When the C-vacancy pair (C_Si–V_O) in quartz (silica) (P3221, #154) (net spin 0 μB at charge 0 and 1 μB at charge -1, in a metastable form at charge -1) is calculated with r2SCAN (remark: such energies were too low in their lab check), the vertical photoionization energy (electron release from charge -1) is 2.43 eV and the vertical emission energy if radiative (hole capture at charge -1) is 4.17 eV. When a C substitutional on Al (C_Al) in 2H-aluminum nitride (net spin 1 μB at charge -2 and 0 μB at charge -3, in a metastable form at charge -3) is calculated with r2SCAN (remark: it has rearranged away from the named sites; one charge is never the lowest (negative U); such energies were too low in their lab check), the vertical photoionization energy (electron release from charge -3) is 1.49 eV and the vertical emission energy if radiative (hole capture at charge -3) is 3.41 eV. When a Co substitutional on Y (Co_Y) in cubic yttrium oxide (on the Y site with 6 O neighbours at a mean 2.28 Å, net spin 6 μB at charge +2 and 5 μB at charge +1, in a metastable form at charge +1) is calculated with HISS (remark: the same atoms are lower as another defect; the spin is unsure; a lower electronic state was found; the host also self-traps holes; such values missed their lab check), the vertical photoionization energy (hole release from charge +2) is 2.56 eV. We ran HISS on Br on O's site in bixbyite In2O3 (Ia-3) (net spin 0 μB at charge +3 and 1 μB at charge +2) (remark: a lower electronic state was found; the host also self-traps holes; such values missed their lab check) and found that its vertical photoionization energy (hole release from charge +3) is 3.11 eV. We ran DD-r2SCAN on N on O's site in hexagonal La2O3 (P-3m1) (net spin 1 μB at charge +4 and 2 μB at charge +3, in a metastable form at charge +4) (remark: may be a broken-symmetry spin state; one charge is never the lowest (negative U); the host also self-traps holes; such values missed their lab check) and found that its vertical photoionization energy (hole release from charge +4) is 1.82 eV. When a N substitutional on O (N_O) in rutile tin dioxide (net spin 1 μB at charge +4 and 2 μB at charge +3, in a metastable form at charge +3) is calculated with HISS (remark: it has rearranged away from the named sites; the same atoms are lower as another defect; one charge is never the lowest (negative U); such values missed their lab check), the vertical photoionization energy (electron release from charge +3) is 2.18 eV and the vertical emission energy if radiative (hole capture at charge +3) is 1.87 eV. We ran r2SCAN on a Zr substitutional on Hf (Zr_Hf) in ferroelectric orthorhombic hafnium oxide (net spin 0 μB at charge 0 and 1 μB at charge -1) (remark: such energies were too low in their lab check) and found that its vertical photoionization energy (electron release from charge -1) is 1.01 eV and its vertical emission energy if radiative (hole capture at charge -1) is 3.92 eV. We ran r2SCAN on the N-vacancy pair (N_O–V_O) in beta-gallium oxide (on the O site with 3 Ga neighbours at a mean 1.91 Å and the O site with 4 Ga neighbours at a mean 2.01 Å, net spin 0 μB at charge +1 and 1 μB at charge 0, in a metastable form at charge +1) (remark: one charge is never the lowest (negative U); such energies were too low in their lab check) and found that its vertical photoionization energy (electron release from charge 0) is 2.21 eV.